First-principles data

Task: estimate the non-spin-polarized r2SCAN+rVV10//rev-vdW-DF2 in VASP result for the reaction Ta((CH3)3CNH)(NH2)* + H* → Ta(NH2)* + (CH3)3CNH2* on ε-TaN(10-11) (remark: the same calculation in rev-vdW-DF2 missed its lab check; these minima needn't be the lowest).
Answer: forward barrier height from the neighboring reactant-side minimum to the saddle point 2.094 eV